DFT (r2SCAN) run on (110)-oriented NiCoSi4 surface in I41/amd, 5.7 Å thick layer (remark: doubtful: it includes the strain energy of another functional's geometry) finished: surface energy = 1.82 J/m²
DFT (PBEsol) run on Cd4HgTe5 in R3m, (11-20) surface, 9.2 Å film finished: surface energy = 0.24 J/m²
PET-OMAD-S (machine-learned potential) run on (110)-oriented MnV surface in Pm-3m, 9.9 Å thick layer finished: surface energy = 3.13 J/m²
MACE-MPA-0 (machine-learned potential) run on (100)-oriented SnTiO4 surface in I-4m2, 3.8 Å thick layer finished: surface energy = 0.53 J/m²
DFT (PBEsol) run on KNi2Se2 in I4/mmm, (100) surface, 7.8 Å film finished: surface energy = 0.43 J/m²
DFT (PBEsol) run on TiNbN2 in I41/amd, (001) surface, 6.4 Å film finished: surface energy = 1.48 J/m²
PBE+D4 run on (11-20)-oriented ordered K0.5Na0.5I surface in R-3m, 9.4 Å thick layer (remark: doubtful: it includes the strain energy of another functional's geometry) finished: surface energy = 0.23 J/m²
PW91 run on (11-20)-oriented FeLiN surface in P63mc, 4.4 Å thick layer (remark: doubtful: it includes the strain energy of another functional's geometry) finished: surface energy = 1.91 J/m²
DFT (r2SCAN) run on (11-20)-oriented ordered Ga0.5Al0.5As0.5Sb0.5 surface in P3m1, 6.3 Å thick layer finished: surface energy = 0.61 J/m²
DFT (PBEsol) run on (110)-oriented C49 zirconium disilicide surface, 10.7 Å thick layer finished: surface energy = 2.05 J/m²
r2SCAN+SOC run on rock-salt HfN in Fm-3m, (001) surface, 9.1 Å film (remark: doubtful: it includes the strain energy of another functional's geometry) finished: surface energy = 1.72 J/m²
MACE-MPA-0 (machine-learned potential) run on (100)-oriented WTaGe4 surface in Cmmm, 9.4 Å thick layer finished: surface energy = 1.31 J/m²